First-principles data

calcium fluorosilicate (No. 225) was studied in LDA, where its VRH shear modulus G equals 30.88 GPa, its Hill-averaged Young's modulus equals 82.08 GPa, its c11 equals 209.9 GPa, its c12 equals 14.97 GPa and its c44 equals 10.57 GPa. Within LDA, TaMo₂WN₂ (No. 99) is found to have a DOS within ~0.4 eV of E_F of 0.347 states/eV per atom. TaWS₃Te (No. 156) was studied in r²SCAN+D3(BJ), where its a equals 3.334 Å, its unit-cell parameter c equals 12.64 Å, its density ρ equals 8.032 g/cm3 and its mean distance to the closest neighbouring atom equals 2.490 Å. Sr₂Al₃Ge (No. 166) was studied in PBEsol+D3(BJ)+SOC (remark: doubtful: it includes the strain energy of another functional's geometry), where its E_f equals -0.4 eV per atom. Within PBEsol+SOC, Sc2AlN3 (Pmmm) is found to have an orientationally averaged effective hole mass (harmonic average) of 0.315 m_e. Within HISS, TiSiC₂ (No. 160) is found to have a softest optical mode frequency at q = 0 (negative if unstable) of 85.87 1/cm. Cs₂Na₃H₅ (No. 12) was studied in HSE, where its Debye temperature from elastic constants equals 211.6 K. Within r²SCAN+D3(BJ), SrTeSO₆ (No. 146) is found to have a CBM effective mass of 1.09 m_e. Rb₂TeF₄Br₂ (No. 139) was studied in SevenNet-0 (machine-learned potential), where its volume per atom equals 28 Å³ per atom. Li₂HgSnSeTe₃ (No. 8) (+1.6% uniaxial deformation along [010]) was studied in HSE, where its a equals 8.791 Å, its lattice parameter b equals 9.099 Å, its unit-cell parameter c equals 7.604 Å, its density ρ equals 5.287 g/cm3, its mean distance to the closest neighbouring atom equals 2.646 Å and its minimum first-shell distance around Se equals 2.533 Å. Within MS-B86bl, Sn₂Si₃C₃ (No. 6) is found to have a volume per atom of 15 Å³ per atom. BeHg₂ZnTe₄ (No. 25) was studied in MACE-MPA-0 (machine-learned potential), where its VRH shear modulus G equals 17.44 GPa, its Hill-averaged Young's modulus equals 45.80 GPa, its Poisson's ratio (Voigt–Reuss–Hill average) equals 0.313, its aggregate compressional wave velocity V_P equals 3.129 km/s, its isotropic aggregate V_S equals 1.632 km/s and its Debye temperature from elastic constants equals 172.6 K. YTeCl (P4/nmm) was studied in r²SCAN, where its calculated band gap equals 1.0 eV. Within GGA-PBEsol, calcium metatantalate (No. 123) is found to have a c33 of 472.1 GPa, a c44 of 53.55 GPa, a Poisson's ratio (Voigt–Reuss–Hill average) of 0.303, an aggregate compressional wave velocity V_P of 7.051 km/s, an isotropic aggregate V_S of 3.746 km/s and a Debye temperature from elastic constants of 524.3 K. ZnMg₃S₃Se (No. 160) was studied in GGA-PBEsol, where its softest optical mode frequency at q = 0 (negative if unstable) equals 39.37 1/cm, its orientationally averaged electronic relative permittivity ε_r,∞ equals 4.787, its direction-averaged n(0) equals 2.188 and its linear birefringence (e-ray index minus o-ray index) equals -0.034. Within GGA-PBEsol, Hf₃Si₂ (No. 127) (biaxial ε_∥ = -1%, (110) plane) (remark: without LO-TO splitting) is found to have a maximum zone-center phonon frequency (no LO-TO splitting) of 432 1/cm.